crystal  space group  case  functional  remark  formation energy [eV/atom]  measured
PdGe$_2$  Cmce  -  DFT (PBEsol)  -  -0.28  -
BaPbTi2O6  I4mm  -  DFT (PBEsol)  -  -2.84  -
Co$_3$Al$_4$  C2/m  -  DFT (PBE)  -  -0.20  -
CoAuAs$_4$  C2/m  -  MACE-MPA-0 (machine-learned potential)  doubtful: it includes the strain energy of another functional's geometry  0.14  -
BN  P6$_3$/mmc  -  MS2  -  0.58  BN (phase not stated): formation enthalpy -60.7 kcal/mol (powder, 298 K, combustion calorimetry)
In$_3$AsSb$_2$  P3m1  -  DFT (PBEsol)  -  -0.08  -
In$_3$Al$_2$Sb$_5$  Imm2  -  r2SCAN+rVV10  doubtful: it includes the strain energy of another functional's geometry  -0.20  -
SnPtS4  P-3m1  -  r2SCAN+rVV10  -  -0.55  -
BaPbSn$_2$O$_6$  I4mm  -  DFT (PBEsol)  -  -1.88  -
EuAg$_3$Au$_2$  Cmmm  -  SevenNet-0 (machine-learned potential)  -  -0.31  -
Sr2ZrTiO6  Amm2  started as Amm2  DFT (PBE)  -  -3.18  -
PbCdTe$_2$  R3m  -  rSCAN  doubtful: it includes the strain energy of another functional's geometry  -0.37  -